First-principles data

HSE06 predicts that S on C's site next to Ti on Si's site in 4H-SiC in P63mc (4H polytype, charge +1, spin 1/2, on the quasi-cubic site of C and the quasi-cubic site of Si, about Cs symmetry, nucleus: Ti with 4 C at 1.97 to 2.40 Å, 1 S at 2.39 Å and 1 Si at 2.64 Å, part of the defect and with the most spin) (remark: transition-metal guests' couplings missed their lab check; not fully relaxed; the orbital term is left out, and may be large) has an axial ⁴⁷Ti hyperfine coupling b (A∥ = a + 2b) of 12.0 MHz.

DD-PBE0 on HSE06 geometries gives a complex of substitutional phosphorus on the silicon site and substitutional titanium on the hafnium site (P$_{Si}$–Ti$_{Hf}$) in tetragonal HfSiO$_4$ in I4$_1$/amd (charge 0, spin 1/2, about C2v symmetry, nucleus: Ti with 8 O at 2.08 to 2.63 Å, part of the defect and with the most spin) (remark: transition-metal guests' couplings missed their lab check; the orbital term is left out, and may be large) an axial ⁴⁷Ti hyperfine coupling b (A∥ = a + 2b) of 19.1 MHz.